## C3 N6 Sc1 Y1 [#8], superlattice with a 1 + 1 repeat
PET-OMAD-S (machine-learned potential) results
volume per atom: 11.6 A^3/atom